Compound; Case; Functional; Remark; Oxygen-17 quadrupolar coupling C_Q [MHz]
amorphous-phase InGaZnO₄; "O atom (bonded to 2 In, 1 Ga and 1 Zn; 3.10 Å from the defect) at an O vacancy holding one H (charge +1; as H on metal; the missing O was bonded to 2 In and 1 Ga; nearest metals Ga at 1.9 Å, In at 2.1 Å, In at 2.7 Å, In at 3.5 Å and In at 3.6 Å)"; HSE06 on r2SCAN geometries; "such values missed their lab check; a learned potential made the glass"; 2.26
amorphous mixed oxide of indium, gallium and zinc in the atomic proportions 4:2:3; O atom (bonded to 3 In and 1 Ga at 1.84 to 2.56 Å), undefected host, quenched structure no. 2; r2SCAN with semicore states; "such values missed their lab check; a learned potential made the glass"; -3.81